Compound, Symmetry, Method, Remark, Static ε_r, lab value
ordered AlP0.25As0.75, No. 121, PBEsol, -, 11.3, -
Sr4Se3S, Pm-3m, LDA, -, 11.7, -
YGaInN3, No. 9, PBE, -, 13.3, -
Al4AsSb3, P-43m, PBE+D3(BJ), doubtful, 12.9, -
B1 NaF, -, PBEsol, -, 5.1, static permittivity = 5.1 (table mostly at 300 K)
half-Heusler LiZnP, -, PBEsol, doubtful, 15.2, static permittivity = 9.6 (zincblende)
LiF, No. 225, PBEsol, -, 9.4, static permittivity = 9 (cubic)
Sn2SiGeO8, No. 71, PBEsol, -, 13.4, -
HfGeO4, No. 65, PBEsol, -, 20.3, -
Ga2C3N6, No. 167, PBEsol, -, 12.3, -
zinc-blende AlP, F-43m, LDA, -, 10.5, static permittivity = 9.8 (zincblende)
zinc-blende BeS, F-43m, PBEsol, -, 7.3, -